Computed values

Task: estimate the r²SCAN+rVV10 on rev-vdW-DF2 geometries result for an ordered monolayer of the thiol C10H5F17S (R-SH → RS* + H*, R = 1H,1H,2H,2H-perfluorodecyl, H* on a surface anion) on bare tetragonal SrTiO3(001), TiO2-ended (3.3 molecules/nm², 1 per cell) (remark: this kind of calculation missed its lab check; such changes were mostly too negative).
Answer: change in work function on coating (the step in the vacuum level, with no band bending) 1.36 eV